Computed values

According to DFT-r2SCAN, the (111) surface of Ir3Rh (Pm-3m) (8.8 Å film) has a mean distance to the nearest neighbour of 2.676 Å, a distance between the film's outermost nuclei of 6.537 Å and a shortest distance between two atoms of 2.675 Å.
At the DFT-PBEsol level, the (100) Ge1 Ru2 Si1 Y1 surface (I4mm) (4.2 Å thick layer) shows a density of states within about 0.2 eV of the Fermi level of 0.972 states/eV per atom.
According to EV93, Ca substituting for Sc in 2H-ScCuO2 (P63/mmc) (1 in 8) has a net spin moment of the cell of 1.003 μB and a largest spin moment on one atom of 0.119 μB.
According to EAM (force field), Co1 Fe1 Ta1 Ti1 (F-43m) (remark: without LO-TO splitting) has a highest zone-center phonon frequency of 273 cm⁻¹.
According to EV93, Ca3 Fe1 O4 (Pm-3m) has a density of states within about 0.4 eV of the Fermi level of 0.413 states/eV per atom, a spin polarisation near the Fermi level of -99.90 % and a largest spin moment on one atom of 3.600 μB.
According to DFT-r2SCAN, the (11-20) Mg2 Se1 Te1 surface (R-3m) (6.0 Å thick layer) has a surface energy of 0.8 J/m².
At the rev-vdW-DF2 level, Nb1 S4 Se2 Sn2 (C2/m) (remark: doubtful: it includes the strain energy of another functional's geometry) shows a formation energy of -0.5 eV per atom.
According to DFT-r2SCAN, Ce2S3O (Pn-3m) has a hole mass (harmonic mean over directions) of 0.920 m_e.
At the DFT-r2SCAN level, F3 In1 Li1 (P-1) shows a hole mass (harmonic mean over directions) of 1.476 m_e.
According to DFT-PBEsol, the (010) surface of BaZnInGa2 (Imm2) (11.3 Å film) has a surface energy of 0.8 J/m².
According to DFT-HSE06, the (010) Ba1 Co1 O5 Ta1 surface (C2/c) (9.5 Å thick layer) has a net magnetic moment of 0.5 μB per atom.
According to DFT-r2SCAN, Mn1 Pd6 V2 (C2/m) has a computed band gap of 0.0 eV.
According to BLYP, the (110) Ir1 Ni1 Y2 surface (Fm-3m) (7.1 Å thick layer) (remark: doubtful: it includes the strain energy of another functional's geometry) has a surface energy of 1.1 J/m².
According to DFT-PBEsol, the (010) surface of ZnWO4 (P21/c) (9.3 Å film) has a surface energy of 0.2 J/m².
According to GAM, Al incorporated on the Pb sublattice (next to 2 Se and 4 Te) in Cd1 Pb3 Se1 Te3 (Amm2) (sublattice concentration 1/12) has a computed widest gap near the Fermi level of 0.334 eV and a computed gap between filled and empty levels of 0.000 eV.
According to DFT-HSE06, the (100) surface of Cs2CuBrCl6 (I4/mmm) (7.5 Å film) has an electron affinity of 5.7 eV.
According to DFT-HSE06, the (10-10) Sn1 Yb1 Zn1 surface (P63mc) (11.9 Å thick layer) (remark: doubtful: it includes the strain energy of another functional's geometry) has a surface energy of 1.3 J/m².
According to AM05, a neutral Ru antisite on the Al site in Al1 Rh1 Ru1 Si1 (F-43m) (pure-element reservoirs, 32-atom supercell) (remark: doubtful: it includes the strain energy of another functional's geometry) has a formation energy of 3.4 eV.
According to DFT-HSE06, C2 Hf4 Se1 Sn1 (P-6m2) has a computed band gap of 0.0 eV.
According to DFT-r2SCAN, the (100) Fe4 Ni1 Pt4 surface (I4/mmm) (12.1 Å thick layer) has a surface energy of 2.3 J/m².
According to DFT (LDA), Ga incorporated on the Fe sublattice in Cu3 Fe1 S4 (I-42m) (sublattice concentration 1/4) has a density of states within about 0.4 eV of the Fermi level of 0.639 states/eV per atom, a spin polarisation near the Fermi level of 16.18 %, a net spin moment of the cell of 7.937 μB and a largest spin moment on one atom of 2.680 μB.
According to DFT-PBEsol, Zn incorporated on the Pd sublattice in Cu1 Ni2 Pd1 Sc4 (R-3m) (sublattice concentration 1/4) has a substitution energy of 1.1 eV.
According to r2SCAN+rVV10, the (10-10) Ge2 In3 Mg3 Ni1 surface (P-62m) (12.5 Å thick layer) has a surface energy of 0.8 J/m².
At the DFT-r2SCAN level, the (100) Co4 Fe1 surface (I4/m) (9.4 Å thick layer) shows a surface energy of 2.8 J/m².